With ωB97M-V//ωB97X-D3(BJ), we obtain for the gas-phase dissociation SiMeBr → SiBr + CH3 (remark: not checked against measurements) a BDE(0 K) of 3.17 eV.
Calculations on the gas-phase dissociation Ti(NMe2)2(OH) → Ti(NMe2)2 + OH with ωB97M-V//ωB97X-D3(BJ) (remark: not checked against measurements) yield a BDE(0 K) of 5.28 eV.
Calculations on the gas-phase dissociation Ir(thd)(CO) → Ir(CO) + thd (thd: 2,2,6,6-tetramethyl-3,5-heptanedionato) with PBE0-D3(BJ)//ωB97X-D3(BJ) (remark: not checked against measurements) yield a BDE(0 K) of 3.70 eV.
With B2GP-PLYP-D3(BJ)//ωB97X-D3(BJ), we obtain for the gas-phase dissociation SH(OiPr) → SH + OiPr (remark: not checked against measurements) a BDE(0 K) of 2.55 eV.